{"formula": "Ga7Te10", "sg": "R32", "case": "(11-20)-oriented surface", "xc": "band alignment in G0W0 (on r²SCAN's bands)", "ionisation energy by G0W0 [eV]": 5.98, "electron affinity by G0W0 [eV]": 4.16, "margin for making hydrogen at pH 7 by G0W0 [eV]": -0.14, "margin for making oxygen at pH 7 by G0W0 [eV]": 0.73, "limiting margin for splitting neutral water by G0W0 at the most stable face [eV]": -0.14}
{"formula": "ZnSbO3F", "sg": "Cm", "case": "(0 1 0)-oriented surface", "xc": "band alignment in G0W0 (on r²SCAN's bands)", "ionisation energy by G0W0 [eV]": 9.59, "electron affinity by G0W0 at the most stable face [eV]": 6.05}
{"formula": "NaTlF4", "sg": "P63mc", "case": "(10-10) surface", "xc": "band alignment in G0W0 (on r²SCAN's bands)", "ionisation energy by G0W0 [eV]": 11.12, "electron affinity by G0W0 at the most stable face [eV]": 5.45}
{"formula": "β-hafnium nitride bromide", "sg": "R-3m", "case": "(0001)-oriented surface", "xc": "band alignment in G0W0 (on r²SCAN's bands)", "ionisation energy by G0W0 [eV]": 7.22, "electron affinity by G0W0 [eV]": 4.07}
{"formula": "Cs3CaMgZnAs3", "sg": "Aem2", "case": "(100) surface", "xc": "band alignment in G0W0 (on r²SCAN's bands)", "ionisation energy by G0W0 [eV]": 2.21, "electron affinity by G0W0 [eV]": 0.08}
{"formula": "ordered AlGe0.5Si0.5SbO6", "sg": "Cmm2", "case": "(0 1 0)-oriented surface", "xc": "band alignment in G0W0 (on r²SCAN's bands)", "ionisation energy by G0W0 [eV]": 9.81, "electron affinity by G0W0 at the most stable face [eV]": 4.60}
{"formula": "Rb4Y2CdHfO8", "sg": "P312", "case": "(0001)-oriented surface", "xc": "band alignment in G0W0 (on r²SCAN's bands)", "ionisation energy by G0W0 [eV]": 2.72, "electron affinity by G0W0 [eV]": -2.57}
{"formula": "mercuric fluoride", "sg": "P6_3mc", "case": "(11-20)-oriented surface", "xc": "band alignment in G0W0 (on r²SCAN's bands)", "remark": "a learned potential puts a cut that couldn't be used 0.15 J/m² lower", "ionisation energy by G0W0 [eV]": 8.88, "electron affinity by G0W0 at the most stable face [eV]": 5.58}
{"formula": "Cs2NaSiSe", "sg": "P-42m", "case": "(001) surface", "xc": "band alignment in G0W0 (on r²SCAN's bands)", "ionisation energy by G0W0 [eV]": 2.48, "electron affinity by G0W0 at the most stable face [eV]": -0.02}
{"formula": "CaPb2ZnTe2O12", "sg": "P-3", "case": "(0001)-oriented surface", "xc": "band alignment in G0W0 (on r²SCAN's bands)", "ionisation energy by G0W0 [eV]": 9.56, "electron affinity by G0W0 at the most stable face [eV]": 6.47}
{"formula": "V2W8Mo2O35", "sg": "C2", "case": "(0 0 1)-oriented surface", "xc": "band alignment in G0W0 (on r²SCAN's bands)", "ionisation energy by G0W0 [eV]": 9.95, "electron affinity by G0W0 at the most stable face [eV]": 6.71}
{"formula": "PtSb2(PO4)2(P2O7)2", "sg": "R-3", "case": "(0001)-oriented surface", "xc": "band alignment in G0W0 (on r²SCAN's bands)", "ionisation energy by G0W0 [eV]": 12.01, "electron affinity by G0W0 at the most stable face [eV]": 8.18}
{"formula": "ordered Cs0.5Na0.5Si", "sg": "I4_1/acd", "case": "(0 0 1)-oriented surface", "xc": "band alignment in G0W0 (on r²SCAN's bands)", "ionisation energy by G0W0 [eV]": 2.80, "electron affinity by G0W0 at the most stable face [eV]": 0.98}
{"formula": "Cs4Li3TaAs4", "sg": "I-42m", "case": "(0 0 1)-oriented surface", "xc": "band alignment in G0W0 (on r²SCAN's bands)", "ionisation energy by G0W0 [eV]": 2.04, "electron affinity by G0W0 at the most stable face [eV]": -0.14}
{"formula": "cesium hydrogen selenide", "sg": "Pnna", "case": "(0 0 1)-oriented surface", "xc": "G0W0 from r²SCAN, with the vacuum from r²SCAN", "ionisation energy by G0W0 [eV]": 5.81, "electron affinity by G0W0 [eV]": 0.57}
{"formula": "Sr3As2S6", "sg": "C2/c", "case": "(20-1) surface", "xc": "band alignment in G0W0 (on r²SCAN's bands)", "ionisation energy by G0W0 [eV]": 5.70, "electron affinity by G0W0 [eV]": 3.29, "barrier for holes from CdTe by G0W0 at the most stable face [eV]": -0.59, "limiting barrier from CdTe by G0W0 [eV]": -0.59, "barrier for electrons from CdTe by G0W0 at the most stable face [eV]": 1.19}
{"formula": "ordered Cs0.5Rb0.5Se", "sg": "Pmc2_1", "case": "(0 1 0)-oriented surface", "xc": "band alignment in G0W0 (on r²SCAN's bands)", "ionisation energy by G0W0 [eV]": 3.77, "electron affinity by G0W0 at the most stable face [eV]": 0.64}
{"formula": "Cs3Li2SiAs3", "sg": "C2/m", "case": "(0 0 1)-oriented surface", "xc": "band alignment in G0W0 (on r²SCAN's bands)", "ionisation energy by G0W0 [eV]": 2.24, "electron affinity by G0W0 at the most stable face [eV]": -0.07}
{"formula": "Cs2RbAl2AsSe3", "sg": "Pnma", "case": "(1 0 1)-oriented surface", "xc": "band alignment in G0W0 (on r²SCAN's bands)", "ionisation energy by G0W0 [eV]": 3.60, "electron affinity by G0W0 at the most stable face [eV]": 0.67}
{"formula": "ordered Ga0.25Al0.75N", "sg": "Cm", "case": "(1 0 -1)-oriented surface", "xc": "band alignment in G0W0 (on r²SCAN's bands)", "ionisation energy by G0W0 [eV]": 7.42, "electron affinity by G0W0 at the most stable face [eV]": 1.88}
{"formula": "sodium hexafluoroniobate", "sg": "R-3", "case": "(0001)-oriented surface", "xc": "band alignment in G0W0 (on r²SCAN's bands)", "ionisation energy by G0W0 [eV]": 13.37, "electron affinity by G0W0 at the most stable face [eV]": 3.23}
{"formula": "RbLa2PS2", "sg": "P-3m1", "case": "(0001)-oriented surface", "xc": "band alignment in G0W0 (on r²SCAN's bands)", "remark": "about 2.6 eV more on a face of like energy", "ionisation energy by G0W0 [eV]": 2.11, "electron affinity by G0W0 at the most stable face [eV]": 0.14}
{"formula": "Cs2Ba2SrO4", "sg": "R3m", "case": "(0001)-oriented surface", "xc": "band alignment in G0W0 (on r²SCAN's bands)", "ionisation energy by G0W0 [eV]": 2.64, "electron affinity by G0W0 at the most stable face [eV]": -0.35}
{"formula": "BaGeN2", "sg": "Cmce", "case": "(0 1 0)-oriented surface, against: water", "xc": "band alignment in G0W0 (on r²SCAN's bands)", "ionisation energy by G0W0 [eV]": 2.97, "electron affinity by G0W0 [eV]": -0.73, "margin for making hydrogen at pH 7 by G0W0 [eV]": 4.76, "margin for making oxygen at pH 7 by G0W0 [eV]": -2.29, "limiting margin for splitting neutral water by G0W0 at the most stable face [eV]": -2.29}